monoclinic Ca2LaNbO6 (Pc), calcium antisite on the lanthanum site by r2SCAN with HSE06 band edges -> number of unpaired electrons in the +1 charge state 0.00, number of unpaired electrons in the 0 charge state 1, number of unpaired electrons in the -1 charge state 0.00
cubic O6ScY3 (Ia-3), zirconium substitutional on scandium by r2SCAN with HSE06 band edges (remark: further charges may be stable) -> number of unpaired electrons in the +1 charge state 0.00, number of unpaired electrons in the 0 charge state 1
1T-HfS2 (P-3m1), V on Hf's site by r2SCAN+rVV10 with HSE06 band edges -> number of unpaired electrons in the +1 charge state 0.00, number of unpaired electrons in the 0 charge state 1, number of unpaired electrons in the -1 charge state 2, number of unpaired electrons in the -2 charge state 3
LiPrO2 (P21/c), interstitial Li by r2SCAN with HSE06 band edges (remark: further charges may be stable) -> number of unpaired electrons in the +1 charge state 0.00, number of unpaired electrons in the 0 charge state 1
cubic Ba2GaNbO6 (Fm-3m), silicon substitutional on gallium by r2SCAN with HSE06 band edges (remark: further charges may be stable) -> number of unpaired electrons in the +1 charge state 0.00, number of unpaired electrons in the 0 charge state 1
orthorhombic GaInS3 (Cmc21), indium antisite on the gallium site by r2SCAN+rVV10 with HSE06 band edges -> number of unpaired electrons in the +1 charge state 1, number of unpaired electrons in the 0 charge state 0.00
rock-salt CaS (Fm-3m), N on S's site by r2SCAN with HSE06 band edges (remark: further charges may be stable) -> number of unpaired electrons in the +2 charge state 1, number of unpaired electrons in the 0 charge state 1, number of unpaired electrons in the -1 charge state 0.00
HgBeS2 (Pna21), Hg on S's site, site 4a at 0.11 0.16 0.6 by r2SCAN with HSE06 band edges -> number of unpaired electrons in the +2 charge state 0.00, number of unpaired electrons in the +1 charge state 1, number of unpaired electrons in the 0 charge state 0.00, number of unpaired electrons in the -1 charge state 1, number of unpaired electrons in the -2 charge state 0.00
tetragonal HfO3Sr, strontium-site vacancy by r2SCAN with HSE06 band edges (remark: The perfect crystal gains by a distortion that a defect or a carrier set off in another calculation, so it is probably unstable at 0 K, and these numbers are for the undistorted form) -> number of unpaired electrons in the +2 charge state 0.00, number of unpaired electrons in the -1 charge state 1, number of unpaired electrons in the -2 charge state 0.00
4H-SnS2 (P63mc), S vacancy, site 2a at 0 0 0.12 by r2SCAN+rVV10 with HSE06 band edges (remark: further charges may be stable) -> number of unpaired electrons in the +2 charge state 0.00, number of unpaired electrons in the +1 charge state 1, number of unpaired electrons in the 0 charge state 0.00
monoclinic O8Sr2Zr3 (C2/m), niobium substitutional on zirconium, 4h site at (0, 0.26, 0.5) by r2SCAN with HSE06 band edges (remark: further charges may be stable) -> number of unpaired electrons in the +1 charge state 0.00, number of unpaired electrons in the 0 charge state 1, number of unpaired electrons in the -1 charge state 2
orthorhombic LaMg2N4Nb (Pmn21), niobium antisite on the magnesium site by r2SCAN with HSE06 band edges -> number of unpaired electrons in the +3 charge state 0.00, number of unpaired electrons in the +2 charge state 1, number of unpaired electrons in the +1 charge state 2